When NbNi₅ (C2/m) is calculated with PBEsol, the electronic density of states near the Fermi level (within about 0.2 eV) is 0.824 states/eV per atom, the Voigt–Reuss–Hill shear modulus is 92.63 GPa, the Young's modulus E in the Hill approximation is 245.2 GPa, the isotropic Poisson ratio (VRH) is 0.324, the polycrystalline longitudinal sound velocity is 6.152 km s⁻¹ and the transverse acoustic velocity v_T in polycrystalline form is 3.141 km s⁻¹.

We ran optB88-vdW on LuNiPb (P6₃mc) (pressure: 2 GPa) and found that its electronic density of states near the Fermi level (within about 0.2 eV) is 0.745 states/eV per atom.